compound, system, theory, remark, result
dissociation of adsorbed CH₃CN into adsorbed CH₂CN and H on Ni/Si-terminated NiSi(010) (b < a < c setting), -, rev-vdW-DF2, this method missed its lab check, barrier height from the adsorbed reactant to the transition state 1.15 eV; TS energy vs. gas-phase reactant -0.58 eV
RuCl₂(CO)₃* dissociation into RuCl₂(CO)₂* and CO* on Zn-precovered Ru(0001) (15.7 Zn/nm²), supercell area of 1.02 nm², rev-vdW-DF2, this method missed its lab check on clean surfaces' barriers; it may split as it lands, barrier height from the adsorbed reactant to the transition state 1.14 eV